DFT results

crystal	symmetry	system	functional	calculated gap between filled and empty levels [eV]
Sr₂AsF	P4/mmm, no. 123	-3% biaxial strain in the (001) plane, indexed on the ordered cell	DFT-PBE	0.019
CdZnSeTe	P3m1	Sb substituting for Te (next to 3 Cd and 1 Zn), 25% Sb	PBE0	0.000
In₄Ga₃As₇	P1, no. 1	-	DFT-PBE	0.034
chalcopyrite CuBS₂	-	neutral Vac(Cu), simulation box of 32 atoms	DFT-PBEsol	0.000